formula & symmetry & system & method & remark & ⁴⁵Sc hyperfine tensor eigenvalue closest to zero [MHz] & intermediate-magnitude principal value of the ⁴⁵Sc hyperfine tensor [MHz] & principal ⁴⁵Sc hyperfine coupling constant (largest in magnitude) [MHz] & core-polarisation contribution to A_iso(⁴⁵Sc) [MHz] \\
\hline
wurtzite GaN & P63mc & Sc on Ga's site next to a vacancy of N, charge -1, spin 1, about Cs symmetry, nucleus: Sc with 3 N at 2.11 to 2.13 Å, part of the defect and with the most spin & HSE & transition-metal guests' couplings missed their lab check; the ground state is unsure; the orbital term is left out, and may be large & 4.13 & -8.39 & 12.8 & -27.2 \\